DFT results

compound; symmetry; system; method; remark; ¹⁴N A-tensor eigenvalue of smallest magnitude [MHz]; ¹⁴N HFC principal value A_ii (second largest in magnitude) [MHz]; largest-magnitude principal value of the ¹⁴N hyperfine tensor [MHz]; core-polarization correction to the ¹⁴N Fermi-contact hyperfine coupling [MHz]
wurtzite AlN; P63mc; Li on Al's site next to Mg on Al's site, charge -1, spin 1, about Cs symmetry, nucleus: N with 3 Al at 1.90 to 1.91 Å and 1 Li at 2.23 Å, 3.48 Å from the atom with the most spin; HSE06 hybrid DFT; -; -7.18; -7.38; 45.7; -17.4
wurtzite GaN; P63mc; Mn on Ga's site next to interstitial N, charge +1, spin 2, about Cs symmetry, nucleus: N with 1 N at 1.27 Å, 1 Mn at 1.83 Å and 1 Ga at 1.89 Å, part of the defect, 1.83 Å from the atom with the most spin; HSE06 hybrid DFT; "a state with opposed spins is lower; not HSE06's ground state"; -0.58; -3.78; 16.6; -4.26